Calculated properties

Pt_4 on TiN(111) whose next N layer is fully replaced by NH, prior to any reaction with the substrate
functional: r²SCAN+rVV10
remark: this method missed its lab check; rests on an intact structure that is metastable against reacting with the surface; an idealized termination
energy of the heaped or upright form less the flat-lying form: -1.06 eV

Ir3/MoS2 monolayer, freestanding, with 1 in 16 top S atoms vacant, prior to any reaction with the substrate
functional: rev-vdW-DF2
remark: the same calculation in r2SCAN+rVV10 missed its lab check
energy of the heaped or upright form less the flat-lying form: 1.03 eV

Ir4 adsorbed on NH2-terminated α-cristobalite SiO2(101) with 4.9 groups per nm², prior to any reaction with the substrate
functional: r²SCAN+rVV10
remark: this method missed its lab check; may include a change of the surface itself; rests on an intact structure that is metastable against reacting with the surface; the surface is metastable, as it has a lower form
energy of the heaped or upright form less the flat-lying form: 0.07 eV

4-atom Mo cluster on clean W2N(001) in the tetragonal β-Mo2N structure type, prior to any reaction with the substrate
functional: r²SCAN+rVV10
remark: this method missed its lab check; rests on an intact structure that is metastable against reacting with the surface; the slab's magnetism may be an artefact; the surface is metastable, as it has a lower form
energy of the heaped or upright form less the flat-lying form: 1.70 eV

a 4-atom Cu cluster on hydroxylated α-Al2O3(0001), with 15.3 bridging OH per nm², unreacted with the surface
functional: PBEsol
remark: the same calculation in r2SCAN+rVV10 missed its lab check; the flat form isn't level
energy of the heaped or upright form less the flat-lying form: -1.04 eV

Zn_2/ML-WSe2 (ML = monolayer), prior to any reaction with the substrate
functional: PBEsol
remark: the same calculation in r2SCAN+rVV10 missed its lab check
energy of the heaped or upright form less the flat-lying form: 0.22 eV

Cu6 cluster on Ag(111), prior to any reaction with the substrate
functional: RPBE
remark: the same calculation in r2SCAN+rVV10 missed its lab check
energy of the heaped or upright form less the flat-lying form: 0.03 eV

6-atom Pd cluster on a single sheet of h-BN, prior to any reaction with the substrate
functional: PBEsol
remark: the same calculation in r2SCAN+rVV10 missed its lab check; the program warned about an electronic state; the flat form may be barely stable, or a saddle
energy of the heaped or upright form less the flat-lying form: -1.94 eV

a 5-atom Rh cluster on Pt(111), unreacted with the surface
functional: r²SCAN+rVV10
remark: this method missed its lab check; includes a change of the slab's own moment
energy of the heaped or upright form less the flat-lying form: 0.87 eV

6-atom antimony nucleus on the clean monoclinic HfO2(-111) surface, prior to any reaction with the substrate
functional: HSE06+D3(BJ)//r²SCAN+rVV10
remark: the same calculation in r2SCAN+rVV10 missed its lab check; a larger cell may hold a lower, longer shape; the flat form isn't level
energy of the heaped or upright form less the flat-lying form: -0.86 eV

a 5-atom Fe cluster on graphene, unreacted with the surface
functional: r²SCAN+rVV10
remark: this method missed its lab check
energy of the heaped or upright form less the flat-lying form: -1.49 eV

Ru3 cluster on Cu(100), prior to any reaction with the substrate
functional: RPBE
remark: the same calculation in r2SCAN+rVV10 missed its lab check; the heaped form may be barely stable, or a saddle
energy of the heaped or upright form less the flat-lying form: 1.00 eV